ZnMg3STe3 (No. 160)
functional: PBEsol
elastic stiffness c13: 28.04 GPa
elastic stiffness c33: 75.04 GPa
elastic stiffness c44: 12.63 GPa
Hill-averaged Poisson ratio: 0.339
aggregate compressional wave velocity V_P: 4.003 km s⁻¹
polycrystalline transverse sound velocity: 1.978 km s⁻¹

Sr2IBr3 (No. 115), same cell size and shape as Ba2IBr3
functional: r2SCAN
nearest-neighbor distance averaged over all atoms: 3.401 Å
mean distance d_avg of the 8 nearest atoms from the Sr site: 3.417 Å

HfCu2Na2Te4 (No. 12)
functional: r2SCAN
mean distance d_avg of the 6 nearest atoms from the Hf site: 2.908 Å

LiRuBr4 (I-4)
functional: PBEsol+SOC
remark: doubtful: a missing or small moment may come from starting with too little spin, or none
largest single-site spin moment (m_max): 0.725 μB

Ru3Ti2P2 (No. 160)
functional: r2SCAN
effective mass of electrons: 0.74 m_e

VNi2PO7 (No. 8)
functional: HSE06
formation energy: -2.1 eV atom⁻¹

Cd5S4Se (No. 82)
functional: r2SCAN
atomic volume: 26 Å³ per atom

Bi2CoO6 (No. 162), uniaxial [0001] strain of +2.4%, laterally clamped
functional: HSE06
net magnetization: 0.3 μB per atom

1T-HfSe2, uniaxial strain ε = -0.5% along [0001]
functional: rev-vdW-DF2
lowest zone-center optical phonon frequency (negative if imaginary): 94.74 1/cm
Tr(κ_L)/3 at 300 K: 8.087 W/(m·K)
κ_ph(300 K) perpendicular to the c axis: 10.83 W/(m·K)
lattice thermal conductivity parallel to c (300 K): 2.607 W/(m·K)
directionally averaged lattice thermal conductivity at 300 K without isotope scattering: 8.170 W/(m·K)

Mg2Y2Cu2AsP3 (Cm)
functional: PBEsol
atomic volume: 19 Å³ per atom

VHfNbC3 (P-3m1)
functional: r2SCAN
atomic volume: 11 Å³ per atom

InSrClBr2 (No. 11)
functional: r2SCAN
lowest zone-center optical phonon frequency (negative if imaginary): 28.03 1/cm
average ε_∞: 3.538
zero-frequency electronic refractive index (directional average): 1.881

NiPtO4 (No. 10)
functional: rVV10
formation energy: -0.7 eV atom⁻¹

HgW3 (No. 223)
functional: PBEsol
atomic volume: 16 Å³ per atom

hexagonal VSi2, (11-20)-plane biaxial strain: -1%
functional: PBEsol
electronic density of states near the Fermi level (within about 0.2 eV): 0.572 states/eV per atom
E_strain: 3.845 meV atom⁻¹
average in-plane stress (tensile positive): -5.120 GPa

Cu3Rh (No. 47), same cell size and shape as AuCu3
functional: WC
net magnetization: 0.1 μB per atom

AgPt2Cu (Pmmm)
functional: r2SCAN
B_0: 187 GPa

akimotoite (MgSiO3) (No. 148), uniaxial strain ε = +3% along [0001]
functional: r2SCAN
average lateral strain: -0.350 %

ZrAlN2 (I41/amd), on the lattice of NbAlN2
functional: r2SCAN
room-temperature resistivity: 14 uOhm cm

ZnMgO2 (No. 59), at 8 gigapascals
functional: PBEsol
remark: without LO-TO splitting
maximum zone-center phonon frequency (no LO-TO splitting): 554 1/cm

RhCo3Al4 (P4/mmm)
functional: r2SCAN
formation energy: -0.7 eV atom⁻¹

half-Heusler IrTaGe, (110)-plane biaxial strain: +1%
functional: rSCAN
atomic volume: 18 Å³ per atom

SnHgAg2S3Se (No. 8), uniaxial strain ε = +1% along [010]
functional: PET-MAD-S 1.6 (machine-learned potential)
lowest zone-center optical phonon frequency (negative if imaginary): 20.57 1/cm

Cd2AgSc (No. 225), +1.6% biaxial (111) strain at constant perpendicular cell length
functional: TM
electronic density of states near the Fermi level (within about 0.2 eV): 0.451 states/eV per atom
average Fermi velocity: 5.571 10⁵ m/s
E_strain: 5.391 meV atom⁻¹
average in-plane stress (tensile positive): 3.195 GPa

InAl3P2Sb2 (C2), on the lattice of InGa3P2Sb2
functional: revPBE0
computed VBM–CBM gap: 2.5 eV

Al2ScCNO (No. 166)
functional: mBEEF
remark: doubtful: it includes the strain energy of another functional's geometry
formation energy: -1.8 eV atom⁻¹

Ga3BaSi (No. 107)
functional: PBEsol
room-temperature resistivity: 14 uOhm cm

CuTi3 (No. 225), same cell size and shape as Ti3Ir
functional: LAK
spin polarisation in the vicinity of the Fermi level: -20.22 %
largest single-site spin moment (m_max): 1.525 μB

TaNb2VC4 (No. 25)
functional: r2SCAN
atomic volume: 11 Å³ per atom

BaSr3Ag4In4 (Pm)
functional: r2SCAN
Ag-site bond distance averaged over the first neighbor shell: 2.934 Å

In2CuAgS4 (No. 121)
functional: r2SCAN
formation energy: -0.6 eV atom⁻¹

CeIrPt (Imma)
functional: r2SCAN+SOC
electronic density of states near the Fermi level (within about 0.2 eV): 1.390 states/eV per atom